Computed values

| crystal | space group | case | functional | remark | result |
|---|---|---|---|---|---|
| MoSi2 | I4/mmm, No. 139 | sulfur diffusing interstitially, transition state (highest barrier) for (001) in-plane diffusion, S surrounded by 2 Si and 3 Mo, host Si off its lattice positions | r2SCAN | - | q_Bader(S) -1.54 e; S Bader volume 15.0 Å^3 |
| pristine (001) facet of C54-type TiSi2 | - | S atom (bonded to 2 Si and 2 Ti of the surface) of adsorbed atomic S, adsorbate coverage of 0.64 per nm² | r2SCAN on r2SCAN+rVV10 geometries | the thin slab distorts; the surface is metastable, as it has a lower form | net Bader charge of the sulfur atom in the ground state -1.35 e; Bader charge of S with the core hole (hole charge included) -0.93 e; increase in the adsorbate's Bader electron population with the core hole (an overestimate of the charge transfer) 0.57 |
| wurtzite AlN | - | complex of aluminum-site zinc and nitrogen-site sulfur (ZnAl–SN), charge 0, atom: S with 3 Al at 2.18 to 2.23 Å and 1 Zn at 2.25 Å, part of the defect | r2SCAN | - | net Bader charge on S in the ground state -1.57 e |
| 4H-SiC | - | complex of the carbon vacancy and carbon-site sulfur (VC–SC), 4H polytype, charge +2, on the C site with 4 Si at 1.89 Å and the C site with 4 Si at 1.88 to 1.90 Å, atom: S with 4 Si at 2.17 to 2.39 Å, part of the defect | r2SCAN | - | net Bader charge on S in the ground state -1.53 e |
| zincblende InP | F-43m, No. 216 | complex of the indium vacancy and phosphorus-site sulfur (VIn–SP), charge -2, atom: S with 3 In at 2.55 Å, part of the defect | r2SCAN | - | net Bader charge on S in the ground state -0.81 e |
| diamond-cubic Ge | Fd-3m, No. 227 | complex of fluorine in an interstitial position and sulfur on a lattice site (F_i–S_Ge), at the measured lattice, charge +1, atom: S with 4 Ge at 2.45 to 3.00 Å, part of the defect | r2SCAN | - | net Bader charge on S in the ground state -0.77 e |
| zinc-blende ZnS(110), with one H2S for each top Zn, a third of them split into SH and H | - | surface S atom (bonded to 3 Zn; accepting an H bond from N, accepting an H bond from S; 2.0 Å below the adsorbate-free surface's top heavy atom) beside reacted NH3 (turned into NH4 (with H from the slab, with no bond to the surface)), coverage 0.82 per nm² | r2SCAN on r2SCAN+rVV10 geometries | the surface is metastable, as it has a lower form; other products may be lower | net Bader charge of the sulfur atom in the ground state -0.99 e; Bader charge of S with the core hole (hole charge included) -0.62 e |
| SiO2(101) (α-cristobalite, single SiOH: 4.9 nm⁻²) | - | S atom (in a molecule with no bond to the surface; bonded to 2 C; accepting an H bond from O) of intact adsorbed Et2S, adsorbate coverage of 0.61 per nm² | r2SCAN on r2SCAN+rVV10 geometries | - | net Bader charge of the sulfur atom in the ground state -0.07 e; Bader charge of S with the core hole (hole charge included) -0.03 e; increase in the adsorbate's Bader electron population with the core hole (an overestimate of the charge transfer) 0.10 |
| single S atom inserted into amorphous TiN | - | one cell, lowest-energy site, Ti neighbor distances 2.39, 2.50, 2.53, 2.55, 2.62, 2.71 Å | r2SCAN | a most stable site has a host atom moved to another place, and a lower one may have been missed; a learned potential made the glass | partial charge on sulfur from Bader analysis -1.32 e; approximate partial atomic volume of sulfur 8.3 Å^3; greatest distance moved by a host atom (one of the nitrogen atoms) 4.78 angstrom |
| Si(100)-(2×1), with one F on each dimer atom | - | S atom (in F4S, which has no bond to the surface; bonded to 4 F) of reacted SF6 (split into F4S (with no bond to the surface) and 2 × F (on Si)), coverage 0.85 per nm² | r2SCAN on r2SCAN+rVV10 geometries | other products may be lower; less sure, as electrons probably drifted into a level that the hole pulls down; a charge-transfer final state, so the main line may lie higher | Bader charge of S with the core hole (hole charge included) 2.11 e; increase in the adsorbate's Bader electron population with the core hole (an overestimate of the charge transfer) 0.50 |